- tetragonal SrNbO3 (space group P4/mbm): LAK near-Fermi-level density of states (DOS, window half-width ≈ 0.2 eV) 0.246 states/eV per atom
- SnPbSi (space group P3m1): PBEsol near-Fermi-level density of states (DOS, window half-width ≈ 0.2 eV) 0.286 states/eV per atom
- tetragonal TaRhIr2 (space group P4/mmm), lattice fixed to that of TaRhCo2: PBEsol near-Fermi-level density of states (DOS, window half-width ≈ 0.2 eV) 0.312 states/eV per atom, mean Fermi velocity ⟨vF⟩ 7.436 10⁵ m/s, orientationally averaged unscreened plasma frequency 6.388 eV, intraband plasma frequency ωp (E ∥ ab) 6.509 eV, intraband plasma energy for polarisation parallel to the c axis 6.139 eV, ⟨ρλ⟩ (orientational average) 10.27 10⁻¹⁶ Ω m²
- hexagonal close-packed Ir: r²SCAN near-Fermi-level density of states (DOS, window half-width ≈ 0.2 eV) 1.092 states/eV per atom